Calculated properties

HSE06 run on InBi3Te4 in #139, (100) face, film 12.8 angstroms in thickness (remark: doubtful) finished: density of states N(E) averaged over approximately E_F ± 0.2 eV = 0.415 states/eV per atom
HSE06 run on SrMg2Rh in #160, (11-20) face, film 9.2 angstroms in thickness finished: density of states N(E) averaged over approximately E_F ± 0.2 eV = 0.466 states/eV per atom
HISS run on YPt4Ge in #51, (001) face, film 13.7 angstroms in thickness finished: density of states N(E) averaged over approximately E_F ± 0.2 eV = 0.283 states/eV per atom
PBEsol run on MgScPd4Sn2 in #166, (11-20) face, film 11.4 angstroms in thickness finished: density of states N(E) averaged over approximately E_F ± 0.2 eV = 0.473 states/eV per atom
PBEsol run on Pt10GeSi4 in C2/m, (110) surface, 10.7 Å film finished: density of states N(E) averaged over approximately E_F ± 0.2 eV = 0.413 states/eV per atom
HSE06 run on CoAu5, (101) slab, slab thickness ca. 11 Å, Miller indices {331} referred to the underlying cubic lattice finished: density of states N(E) averaged over approximately E_F ± 0.2 eV = 0.274 states/eV per atom, DOS spin polarization near E_F = -4.18 %, largest on-site spin moment = 2.385 μB
PBEsol run on SrZn in #62, (001) face, film 6.2 angstroms in thickness (remark: doubtful) finished: density of states N(E) averaged over approximately E_F ± 0.2 eV = 0.724 states/eV per atom
r2SCAN+SOC run on NbW5Mo4 in #123, (110) face, film 4.5 angstroms in thickness finished: density of states N(E) averaged over approximately E_F ± 0.2 eV = 0.991 states/eV per atom
PBEsol run on W2B3 in #44, (100) face, film 12.1 angstroms in thickness finished: density of states N(E) averaged over approximately E_F ± 0.2 eV = 0.257 states/eV per atom
MGGAC run on Rh5Cu in P4/mmm, (110) surface, 7.6 Å film finished: density of states N(E) averaged over approximately E_F ± 0.2 eV = 1.725 states/eV per atom
r²SCAN run on CaAu2GaAl in #119, (100) face, film 6.2 angstroms in thickness finished: density of states N(E) averaged over approximately E_F ± 0.2 eV = 0.453 states/eV per atom
PBEsol run on W5As4, (110) slab, t ≈ 14 Å, outermost As atoms replaced with Bi finished: density of states N(E) averaged over approximately E_F ± 0.2 eV = 0.562 states/eV per atom
v2-sregTM run on PtIn4 in #125, (101) face, film 6.4 angstroms in thickness (remark: doubtful) finished: density of states N(E) averaged over approximately E_F ± 0.2 eV = 0.512 states/eV per atom
TASK run on RhPt3 in #123, (110) face, film 7.8 angstroms in thickness (remark: doubtful) finished: density of states N(E) averaged over approximately E_F ± 0.2 eV = 1.652 states/eV per atom
r²SCAN run on Ca4ZnAl in P4/mmm, (110) surface, 5.2 Å film (remark: doubtful) finished: density of states N(E) averaged over approximately E_F ± 0.2 eV = 0.823 states/eV per atom
r²SCAN run on CoCr2Se4 in #12 finished: density of states N(E) averaged over approximately E_F ± 0.2 eV = 0.380 states/eV per atom, DOS spin polarization near E_F = 47.05 %, largest on-site spin moment = 3.076 μB
r²SCAN run on Sr2AlO4 in #139, (001) face, film 18.7 angstroms in thickness finished: density of states N(E) averaged over approximately E_F ± 0.2 eV = 1.053 states/eV per atom
HISS run on MoPt3Cu2 in #123, (110) face, film 11.7 angstroms in thickness finished: density of states N(E) averaged over approximately E_F ± 0.2 eV = 0.553 states/eV per atom
PBEsol run on Cu2NiO3 in #59, (010) face, film 9.3 angstroms in thickness (remark: not the ground state) finished: density of states N(E) averaged over approximately E_F ± 0.2 eV = 0.739 states/eV per atom, DOS spin polarization near E_F = -5.51 %
LDA run on La2BiTe in #141, (110) face, film 9.2 angstroms in thickness finished: density of states N(E) averaged over approximately E_F ± 0.2 eV = 0.658 states/eV per atom
LDA run on YTi2S4I in #123 finished: density of states N(E) averaged over approximately E_F ± 0.2 eV = 0.631 states/eV per atom
HLE17 run on MoPAs in #12, (110) face, film 8.9 angstroms in thickness finished: density of states N(E) averaged over approximately E_F ± 0.2 eV = 0.519 states/eV per atom
PBEsol+D3(BJ) run on CaCuBi in #216 finished: density of states N(E) averaged over approximately E_F ± 0.2 eV = 0.077 states/eV per atom
OFR2 run on NaCl-type PuSb finished: density of states N(E) averaged over approximately E_F ± 0.2 eV = 2.454 states/eV per atom, mean magnitude of the group velocity on the Fermi surface = 0.902 10⁵ m/s, DOS spin polarization near E_F = 98.41 %, largest on-site spin moment = 4.994 μB; vs measured: ordered moment = 0.63 μB (for Pu)